r2SCAN+rVV10 gives CdNiSnSe4 [I-4, #82] (remark: not the ground state) an E_form of -0.38 eV/atom.

WC predicts that ZrNi2Sn [P6_3/mmc, #194] has an E_form of -0.51 eV/atom.